Q: What does r2SCAN give for the 60 Zn atoms in amorphous Ga-Zn-O with Ga:Zn = 1:5 (defect-free, quenched sample 6) (remark: not checked against measurements; a learned potential made the glass)?
A: The mean initial-state Zn 1s binding-energy shift (of the 55 bonded to 4 O, relative to the mean of all) is 0.02 eV and the mean initial-state Zn 1s binding-energy shift (of the 5 bonded to 5 O, relative to the mean of all) is -0.16 eV.